CH2CCHC on O-precovered Ir(111) (3.9 O/nm²), 1.03 nm² surface supercell by rev-vdW-DF2 → shortest C-Ir distance (adsorbate C, surface Ir) 1.98 Å, longest C–C bond in the adsorbed species 1.46 Å, C–H bond length in the adsorbate 1.10 Å